P substituting for O (site 1 of 4) in Bi2Fe4O9 (space group Pbam) (1 in 18) was studied in r2SCAN (remark: not the ground state; doubtful: the run may have ended in a false, metastable or unconverged electronic or spin state), where its unit cell dimension a equals 8.137 Å, its lattice parameter b equals 8.474 Å, its unit-cell edge length c equals 6.046 Å, its ⟨d_NN⟩ (dopant site, 2-fold coordination) equals 2.033 Å and its atomic volume change ΔΩ/Ω_0 equals 1.291 %. O substituting for C in tetragonal YC2 (space group I4/mmm) (1 in 16) was studied in r²SCAN+rVV10, where its density of states within about 0.4 eV of the Fermi energy equals 0.249 states/eV per atom. samarium nitride (space group Fm-3m) was studied in PBEsol, where its density of states within about 0.4 eV of the Fermi energy equals 3.244 states/eV per atom, its spin polarization ratio near the Fermi energy equals 99.67 %, its Voigt–Reuss–Hill shear modulus equals 87.45 GPa, its polycrystalline Young's modulus (Hill) equals 217.0 GPa, its C11 equals 266.5 GPa and its C12 equals 76.06 GPa. Within r2SCAN, the (11-20) surface of PdAuSnSb (space group P3m1) (6.3 Å film) is found to have an average nearest-neighbor distance ⟨d_NN⟩ of 2.688 Å, a geometric slab thickness excluding atomic radii of 4.387 Å and a minimum interatomic distance of 2.619 Å. Within rev-vdW-DF2, a sheet of VSnS2Se2 (space group P2/m) (2 layers) is found to have a theoretical band gap of 0.00 eV. Within r2SCAN, the (010) surface of BaAuSbTe3 (space group P21/m) (8.9 Å film) is found to have an electron affinity of 3.57 eV. Within r2SCAN, Nb5Mo (space group Cmmm) is found to have a density of states within about 0.4 eV of the Fermi energy of 1.149 states/eV per atom. A Zr-for-Ti substitution in TiTaN (space group P3m1) (16.7% Zr) was studied in HSE06, where its density of states within about 0.4 eV of the Fermi energy equals 0.242 states/eV per atom. Within rVV10, Cu2Sb2Se5 (space group C2/m) is found to have a density of states within about 0.2 eV of the Fermi energy of 0.593 states/eV per atom, a Voigt–Reuss–Hill shear modulus of 8.59 GPa, a polycrystalline Young's modulus (Hill) of 23.73 GPa and a Hill-averaged Poisson ratio of 0.380. Cs2SnCl2At2 (space group I4/mmm) was studied in PBEsol, where its CBM effective mass equals 0.25 m_0. The neutral I vacancy in TlMnSbI6 (space group P312) (27-atom cell, from the pure elements) was studied in PBEsol, where its ΔE_f equals 1.89 eV. Y2Ni2Cu3 (space group C2/m) was studied in SevenNet-l3i5 (machine-learned potential), where its enthalpy of formation equals -0.29 eV per atom.